First-principles data

compound; system; functional; remark; result
aminated (001) facet of monoclinic HfO₂ with bridge sites occupied by NH₂ at 3.8 groups/nm² and OH at 3.8 groups/nm²; reaction N-H* + Ru(EtCp)2 → N-Ru(EtCp)* + EtCpH (Ru(EtCp)2 = bis(ethylcyclopentadienyl)ruthenium), cell footprint 1.06 nm², gas pressure set to 10 Pa; transition-state theory on optB88-vdW//r²SCAN+rVV10; "r2SCAN+rVV10 missed its lab check on sticking probabilities; crowded by its periodic images; the slab has a lower form; with estimated vibrations"; base-10 logarithm of the unimolecular rate constant from the adsorbed state in s⁻¹ at 250 °C -9.5
methyl-terminated amorphous SiO₂ with residual OH (2.8 Si-CH₃ and 1.4 OH per nm²), a model of SiOCH; reaction O-H* + Cu(hfac)2 → O-Cu(hfac)* + Hhfac (Cu(hfac)2 = bis(hexafluoroacetylacetonato)copper), cell footprint 2.90 nm², gas pressure set to 10 Pa; transition-state theory on rev-vdW-DF2//r²SCAN+rVV10; "this method missed its lab check on sticking probabilities; one patch of a glass that a learned potential made; the slab may have a lower form"; "log10 of the net turnover frequency in s⁻¹ at 150 °C, neglecting competing reactions -5.4; log10 of the net turnover frequency in s⁻¹ at 250 °C, neglecting competing reactions -4.8; log10 of the net turnover frequency in s⁻¹ at 350 °C, neglecting competing reactions -4.4; log10 of the net turnover frequency in s⁻¹ at 450 °C, neglecting competing reactions -4.1"
bare W(110); "reaction Hf(MeCp)2Me(OMe) → Hf(MeCp)2(OMe)* + Me* (Hf(MeCp)2Me(OMe) = methoxo(methyl)bis(methylcyclopentadienyl)hafnium) at a full inhibitor layer of aniline (bound by aniline → C6H6N* + ½ H2; 2.7 per nm²), 1.48 nm² cell, gas at 10 Pa"; transition-state theory on r²SCAN+rVV10; "not checked against measurements; from a constrained structure, not a true saddle; its electronic state is in doubt; with estimated vibrations"; "log10 of the frequency factor for reaction of the adsorbed molecule in s⁻¹ at 250 °C 9.7; base-10 logarithm of the unimolecular rate constant from the adsorbed state in s⁻¹ at 250 °C -20.8"
bare TiN(100) slab; "reaction [C3H3N2]* + Ru(tmm)(CO)3 → [C3H3N2]Ru(tmm)(CO)2* + CO (Ru(tmm)(CO)3 = tricarbonyl(trimethylenemethane)ruthenium) at a full inhibitor layer of imidazole (bound by imidazole → C3H3N2* + ½ H2; 3.9 per nm²), 1.78 nm² surface unit cell"; rev-vdW-DF2//r²SCAN+rVV10; "not checked against measurements; other bonds change too"; "energy of the adsorbed products relative to the separated reactants 0.21 eV; reaction energy between isolated reactants and isolated products 0.25 eV"
bare Cu(111) surface; "HfCl4 adsorbed on a full inhibitor layer of CF3C2H4SH (bound by CF3C2H4SH → C3H4SF3* + ½ H2; 6.1 per nm²), 1.48 nm² surface unit cell"; rev-vdW-DF2//r²SCAN+rVV10; not checked against measurements; molecular ΔE_ads (negative for binding) -0.29 eV
bare Ru(0001) surface; "bis(ethylcyclopentadienyl)ruthenium adsorbed on a full inhibitor layer of CF3C2H4SH (bound by CF3C2H4SH → C3H4SF3* + ½ H2; 5.7 per nm²), 1.57 nm² surface unit cell"; transition-state theory on optB88-vdW//r²SCAN+rVV10; "not checked against measurements; with estimated vibrations"; "base-10 logarithm of the rate constant for desorption of the intact molecule in s⁻¹ at 150 °C 10.7; base-10 logarithm of the rate constant for desorption of the intact molecule in s⁻¹ at 250 °C 12.2; base-10 logarithm of the rate constant for desorption of the intact molecule in s⁻¹ at 350 °C 13.1"